DFT results

crystal & space group & case & method & near-Fermi-level density of states (DOS, window half-width ≈ 0.4 eV) [states/eV per atom] \\
\hline
CHf₂N₃Zr₂ & P6̄m2 & - & DFT (r2SCAN) & 0.235 \\
AgLaSb₂ & P4/nmm & neutral lanthanum vacancy (V_La), 32-atom supercell & DFT (r2SCAN) & 0.440 \\